At the r2SCAN-D4//PBE0-D3(BJ) level, the gas-phase reaction TaF2(OH)3 → TaF2(OH)2 + OH (remark: not checked against measurements) shows a bond dissociation enthalpy at 298 K of 476.1 kJ mol⁻¹.
According to GGA-PBEsol, pseudomorphic gold on tantalum (110) (remark: the same calculation in r2SCAN+rVV10 missed its lab check on wetting) has a differential formation energy per atom of monolayer 1, unstrained bulk metal reference (wetting if negative) of -0.80 eV, a ΔE_f (ML 2) per atom vs. unstrained bulk metal of -0.15 eV, a ΔE_f (ML 3) per atom vs. unstrained bulk metal of 0.08 eV, a formation energy of the first monolayer per unit area, from the bulk metal and the bare substrate of -1.68 J m⁻², an adsorption energy per atom of the first monolayer, free-atom reference (positive = exothermic) of 4.53 eV and a first-monolayer subsurface energy relative to the surface overlayer, per atom (negative if burial is favoured) of 1.07 eV.